Calculated properties

Q: What does rVV10 give for W5Se6Te4 (P-3m1)?
A: The E_f is -0.03 eV per atom.

Q: What does GAM give for Sn2In5 (C2/m, #12)?
A: The E_f is -0.02 eV per atom.

Q: What does MACE-MPA-0 (machine-learned potential) give for CdLi4N2 (C2/m, #12)?
A: The E_f is -0.28 eV per atom.

Q: What does r2SCAN give for Rh3Pt5 (R-3m, #166)?
A: The E_f is 0.00 eV per atom.

Q: What does r2SCAN give for Ga3Al3P4N2 (P3m1)?
A: The E_f is -0.54 eV per atom.

Q: What does PET-OMat-S (machine-learned potential) give for RhNb3 (Cmcm, #63)?
A: The E_f is -0.19 eV per atom.

Q: What does r2SCAN give for Cu3Co2PtNi2 (Fmmm)?
A: The E_f is 0.01 eV per atom.

Q: What does r²SCAN+rVV10 give for Co5Pt4Ni (Pmmm)?
A: The E_f is -0.11 eV per atom.